Computed values

formula; symmetry; case; functional; remark; electronic density of states near the Fermi level (within about 0.4 eV) [states/eV per atom]
Ag3Cu4; No. 1; neutral silver on the copper site (next to 6 Ag and 5 Cu), periodic cell with 35 atoms; PBEsol; -; 0.287
La4SbSe2S; Imma; -; r2SCAN; -; 0.508
Rb2NaMgF6; No. 139; barium-for-rubidium substitution, 1 in every 6 substituted; BEEF-vdW; -; 1.364
cubic antiperovskite copper palladium nitride; -; sulfur-for-nitrogen substitution, 1 in every 8 substituted; sX-LDA; -; 0.085
ZrSnTe4; No. 74; -; r2SCAN; -; 0.435
NbSnS3Se; No. 6; -; HSE06+D3(BJ); -; 0.305
Pt2Ge; P31m; W substituting for Pt (11-fold site), 1 in 18; optB88-vdW; -; 0.344
Cs2ZnF5; No. 123; neutral hydrogen interstitial, periodic cell with 32 atoms; PBEsol; doubtful: the average over energy may be far from the value at the Fermi level itself, and can even change the other way; 0.552